First-principles data

When Sr₄PtAg intermetallic [P4/mmm, #123] is calculated with r2SCAN+SOC, the density of states within about 0.4 eV of the Fermi level is 0.651 states/eV per atom.